Simulation summary

Crystal  Symmetry  Functional  Remark  Formation energy [eV atom⁻¹]
IrGa2  P-62m  GGA-PBEsol  -  -0.4
Mg4Au3In  R-3m  LDA  doubtful: it includes the strain energy of another functional's geometry  -0.5
Mg2YAu2  I4/mmm  GGA-PBEsol  -  -0.6
Pd2NiAu3Sn6  C2/m  GGA-PBEsol  -  -0.3
CaYIr2Ga  Imm2  BEEF-vdW  doubtful: it includes the strain energy of another functional's geometry  -0.7
Sr2Ni4MgZn5  Cmmm  r²SCAN  -  -0.2
Ni2BiS  Pmma  vdW-DF2  doubtful: it includes the strain energy of another functional's geometry  -0.1
La2PtSe  R-3m  PET-OMAD-S (machine-learned potential)  -  -1.5
AgCu7  I4/mmm  HSE06  doubtful: it includes the strain energy of another functional's geometry  0.0
kappa-Zr9Mo4O3  -  r2SCAN+D3(BJ)-ATM  -  -1.2
MgSn2As2  R-3m  GGA-PBEsol  -  -0.2
Hf4Zr2TiN7  R3m  HSE06  -  -1.8
MoGeSi  P4/nmm  LDA  doubtful: it includes the strain energy of another functional's geometry  -0.3
Hf2RuRh  P4/mmm  BLYP  -  -0.9
Ru5Ni3  C2/m  MACE-MPA-0 (machine-learned potential)  -  0.2
HfRu6Zn  P-6m2  r²SCAN  -  0.0
BaAlGaO4  P63  LAK  doubtful: it includes the strain energy of another functional's geometry  -3.0
scheelite-type yttrium orthovanadate  -  GGA-PBEsol  -  -3.1
Mg2PdAu8  C2/m  SevenNet-l3i5 (machine-learned potential)  -  -0.3
Hf3Ti2NbCoSb2  Amm2  MACE-MPA-0 (machine-learned potential)  -  -0.4
Ga2GeO5  Pnnm  optB86b-vdW  doubtful: it includes the strain energy of another functional's geometry  -1.9
Rh5CoAl4  P4/mmm  GGA-PBEsol  -  -0.8
CsScMnBr6  P312  LDA  doubtful: it includes the strain energy of another functional's geometry  -1.8
Y8PtP3Te4  R-3m  vdW-DF3-opt1  doubtful: it includes the strain energy of another functional's geometry  -1.5